DFT results

Crystal	Functional	Remark	Hole barrier [eV]
film of largely disordered CaIr on a-HfSiO4	r2SCAN with HSE06 band edges	a learned potential made the glass; doubtful	5.021
1L Bi2Se3 contacted by Ti2CCl2	r2SCAN+rVV10 with HSE06 band edges	this method failed a lab check: a barrier's change between two contacts, against spectra	1.538
film of crystalline V3YN4 on a-ZrO2, interfacial oxygen 2 nm⁻²	r2SCAN with HSE06 band edges	a learned potential made the glass; doubtful	3.855
largely disordered Ca3Tc on amorphous HfO2 with 2 O/nm² between them	r2SCAN with HSE06 band edges	a learned potential made the glass; doubtful	4.627
film of largely disordered AlIr on a-Al2O3, interfacial oxygen 7 nm⁻²	r2SCAN with HSE06 band edges	a learned potential made the glass; doubtful	3.549
film of crystalline Cr3Hf on a-Al2O3	r2SCAN with HSE06 band edges	a learned potential made the glass; doubtful	4.761
4H-SiC–a-Si0.7Y0.3O1.85 interface	r2SCAN with hybrid band edges	a learned potential made the glass	2.711
film of Co3W on a-ZrO2	r2SCAN with HSE06 band edges	a learned potential made the glass; doubtful	3.545
film of crystalline Ti3WN4 on a-ZrO2, interfacial oxygen 7 nm⁻²	r2SCAN with HSE06 band edges	a learned potential made the glass; doubtful	2.875
film of largely disordered LaPt on a-Al2O3, interfacial oxygen 2 nm⁻²	r2SCAN with HSE06 band edges	a learned potential made the glass; doubtful	4.916
GaN–a-Zr0.8Sc0.2O1.16N0.5 interface	r2SCAN with hybrid band edges	a learned potential made the glass	0.045
GaN–a-Tb0.7P0.3O1.1N0.47 interface	r2SCAN with hybrid band edges	a learned potential made the glass; 4f levels left out	-0.412